Calculated properties

Ta$_{2}$IrO$_{6}$ (P-3m1)
functional: GGA-PBEsol
bulk modulus: 272 GPa

C$_{6}$Cl$_{2}$N$_{2}$S$_{4}$ (P2$_{1}$/c)
functional: r²SCAN+D3(BJ)-ATM
remark: doubtful: it includes the strain energy of another functional's geometry
energy of formation: 0.10 eV per atom

Ag$_{2}$CuPO$_{4}$ (P1), +1.6% strain along the [001] axis, no transverse cell relaxation
functional: LAK
calculated smallest direct gap: 1.334 eV

In$_{2}$SnSTe$_{2}$ (P3m1)
functional: HSE
remark: doubtful: it relaxed to a cell whose proportions differ from the given one's by over 8%
energy of formation: -0.32 eV per atom

CCl$_{3}$F$_{3}$Ge (C2/m)
functional: PET-MAD-S 1.6+D3(BJ) (machine-learned potential)
energy of formation: -1.40 eV per atom

MoRuAl (P-6m2)
functional: GGA-PBEsol
bulk modulus: 230 GPa

YPt$_{2}$Sn$_{2}$ (I4/mmm)
functional: r²SCAN
volume: 22.3 Å³ per atom

Sb2Ga2SSe5 (Cm), +1.5% uniaxial strain along [001]
functional: DFT-LDA
calculated smallest direct gap: 0.588 eV

AlB2-type MgB$_{2}$ (P6/mmm)
functional: GGA-PBEsol
reflectance at 589 nm: 40.74 %
extinction coefficient at 589 nm: 1.939
refractive index at 193 nm: 2.629
extinction coefficient at 193 nm: 1.322

Ba2Mn2O5 (P4/mmm)
functional: AM05+SOC
remark: not the ground state
net moment: 0.87 μB per atom

MgNi$_{2}$Al (P6$_{3}$/mmc)
functional: DFT-LDA
lowest optical phonon at the zone centre (negative if imaginary): 113.3 cm⁻¹

KAgCl3 (R-3c), -1.6% biaxial strain in the (0001) plane
functional: r²SCAN
lattice constant a: 7.045 Å
lattice constant c: 17.63 Å
density: 3.330 g/cm³
mean distance to the nearest neighbour: 2.668 Å
shortest distance from Ag to its first shell of neighbours: 2.525 Å
longest distance from Ag to its first shell of neighbours: 2.525 Å